Formula & Symmetry & Case & Functional & Mean atomic volume [Å3/atom] \\
\hline
orthorhombic Cu2In4AsPSe4 & C222 & - & PET-OMAD-S (machine-learned potential) & 25.0 \\
anti-ThCr2Si2-type Dy2BiO2 & - & 5 GPa & GGA-PBEsol & 18.4 \\
rhombohedral Co4Ag3 & R-3m & [11-20] axis strained uniaxially by +1.5% & GGA-PBEsol & 13.3 \\
CaCuO2 & P21/m & at 6 GPa & r²SCAN & 11.7 \\
K2NaYCl6 & R-3 & - & r²SCAN & 28.8 \\
rhombohedral HgCdSTe & R3m & under biaxial strain of +1% in the (0001) plane & SG4 & 30.0 \\
cubic ZrRuCo4 & F-43m & under biaxial strain of +2% in the (001) plane & GGA-PBEsol & 12.7 \\
tetragonal PdPb3P4 & I-42m & - & r²SCAN & 26.7 \\